{"formula": "monoclinic AlAs2Ga5Sb4", "sg": "Cm", "case": "neutral Sb-site vacancy (V_Sb) (site 4 of 4), vs. pure elements, 36 atoms/cell", "xc": "LDA", "remark": "doubtful: it includes the strain energy of another functional's geometry", "formation energy [eV]": 2.71}
{"formula": "orthorhombic Cs2SbTl", "sg": "Imm2", "xc": "r2SCAN", "mean electron effective mass [electron masses]": 0.98}
{"formula": "tetragonal PtRhScY (110) surface", "sg": "P4mm", "case": "9.4 Å thin film", "xc": "PET-OMAD-S (machine-learned potential)", "surface energy [J/m²]": 1.21}
{"formula": "rhombohedral MnSe (manganese monoselenide)", "sg": "R-3m", "xc": "PBEsol+DMFT", "remark": "not the ground state", "largest lasting moment of a d shell in the paramagnet [μB]": 4.223, "largest instantaneous moment of a d shell [μB]": 4.292}
{"formula": "tetragonal AgAuZr2 (100) surface", "sg": "I4/mmm", "case": "4.2 Å thin film", "xc": "PBEsol", "remark": "doubtful", "density of states within about 0.2 eV of the Fermi level [states/eV per atom]": 1.346}
{"formula": "tetragonal Ge4NiPt3Ti4", "sg": "P-4m2", "case": "B on the Ge site (B_Ge) (4-fold site), B doping level: 25%", "xc": "mBEEF", "calculated widest gap near the Fermi level [eV]": 0.642, "calculated gap between filled and empty levels [eV]": 0.000}
{"formula": "MoCo6Al", "sg": "P-6m2", "xc": "PBEsol", "density of states within about 0.4 eV of the Fermi level [states/eV per atom]": 1.237, "spin polarisation near the Fermi level [%]": -33.77, "largest spin moment on one atom [μB]": 1.001}
{"formula": "tetragonal Hf2Sb", "sg": "I4/mmm", "xc": "r2SCAN", "density of states within about 0.2 eV of the Fermi level [states/eV per atom]": 0.790, "mean Fermi velocity [10⁵ m/s]": 3.154}
{"formula": "hexagonal Cu3Ir", "sg": "P6_3/mmc", "case": "neutral C at an interstitial site (C_i), Cu-rich environment, 24 atoms per supercell", "xc": "optB88-vdW", "remark": "doubtful: it includes the strain energy of another functional's geometry", "formation energy [eV]": 1.22}
{"formula": "Au3In5Sn", "sg": "Imm2", "case": "(010) surface, 13.9 Å film", "xc": "vdW-DF3-opt1", "work function [eV]": 4.36}
{"formula": "rhombohedral GaMgNiSr", "sg": "R3m", "case": "Ba on the Sr site (Ba_Sr), sublattice concentration 1/8", "xc": "PET-MAD-S 1.6 (machine-learned potential)", "substitution energy [eV]": 0.05}
{"formula": "monoclinic O8PbSn5", "sg": "P2/m", "xc": "r2SCAN", "median energy of the optical transitions [eV]": 5.076, "energy of mixing from Pb3O4 and Sn3O4 in the Pbam structure [meV/atom]": 123.5}
{"formula": "tetragonal AlMoRh2 (110) surface", "sg": "P4/mmm", "case": "6.0 Å thin film", "xc": "r2SCAN", "surface energy [J/m²]": 2.64}
{"formula": "Cu4Zn5", "sg": "I4/mmm", "case": "(110) surface, 11.2 Å film", "xc": "SCAN+rVV10", "remark": "doubtful", "density of states within about 0.2 eV of the Fermi level [states/eV per atom]": 0.239}
{"formula": "Ga3Al5As8", "sg": "Pmm2", "case": "neutral Ga-on-Al antisite (site 2 of 4), 64-atom cell", "xc": "HSE06", "calculated widest gap near the Fermi level [eV]": 2.080, "calculated gap between filled and empty levels [eV]": 2.080}
{"formula": "orthorhombic IrTe3Y4", "sg": "Cmmm", "case": "Lu on the Y site (Lu_Y) (next to 2 Ir and 4 Te), sublattice concentration 1/16", "xc": "r2SCAN", "density of states within about 0.4 eV of the Fermi level [states/eV per atom]": 0.613}
{"formula": "tetragonal AlGa2Te4", "sg": "I-42m", "xc": "HSE06", "density of states within about 0.4 eV of the Fermi level [states/eV per atom]": 0.366}
{"formula": "Sc5GeS5", "sg": "C2/m", "case": "N substituting for S (site 2 of 3), 1 in 20", "xc": "r2SCAN", "density of states within about 0.4 eV of the Fermi level [states/eV per atom]": 0.195}
{"formula": "BaMg4In8", "sg": "C2/m", "case": "neutral In-on-Mg antisite (site 1 of 2), 26-atom cell", "xc": "r2SCAN", "density of states within about 0.4 eV of the Fermi level [states/eV per atom]": 0.369}
{"formula": "orthorhombic Rh2Sn (110) surface", "sg": "Pnma", "case": "5.0 Å thin film", "xc": "HSE06", "remark": "doubtful: it includes the strain energy of another functional's geometry", "surface energy [J/m²]": 1.79}
{"formula": "tetragonal AlFe5Ti4", "sg": "P4/mmm", "case": "neutral Fe-site vacancy (V_Fe) (next to 6 Fe and 8 Ti), 40-atom simulation cell", "xc": "r²SCAN+rVV10", "density of states within about 0.4 eV of the Fermi level [states/eV per atom]": 0.555}
{"formula": "monoclinic AsLiSSe (010) surface", "sg": "Cm", "case": "13.2 Å thin film", "xc": "LDA", "calculated band gap [eV]": 0.62}
{"formula": "orthorhombic Ag3Au (001) surface", "sg": "Cmcm", "case": "7.1 Å thin film", "xc": "TM", "remark": "doubtful: the k-mesh, or the interpolation on it, may be too coarse", "density of states within about 0.2 eV of the Fermi level [states/eV per atom]": 0.544}
{"formula": "tetragonal As2CdCs2Sr", "sg": "P-4m2", "case": "Ge on the As site (Ge_As), sublattice concentration 1/16", "xc": "PBEsol", "calculated widest gap near the Fermi level [eV]": 0.363, "calculated gap between filled and empty levels [eV]": 0.363}